compound	space group	system	method	heat of solution of Ca [eV]	heat of solution of Ca at saturation [eV]	change of volume by one atom of Ca [Å³]
Nb2C	Pnma, orthorhombic	dilute solid solution of calcium	r2SCAN	3.01	3.01	6.8